First-principles data

- the gas-phase oxidative addition Ir(CH2CHCH2)(CO)3 + NH3 → IrH(CH2CHCH2)(NH2)(CO)3: ωB97X-D3(BJ) Mayer bond index for the Ir-H bond formed in the product 0.83